r²SCAN run on VTi15Si8 (space group No. 164) finished: magnetic moment = 0.02 μB per atom
r²SCAN run on Ru4DyCsGe2As2 (space group No. 123) (remark: 4f moments left out) finished: magnetic moment = 0.00 μB per atom
r²SCAN run on Ag2Hf2N (space group No. 164) finished: magnetic moment = 0.00 μB per atom
r²SCAN run on α-BaTiP2O8 finished: magnetic moment = 0.00 μB per atom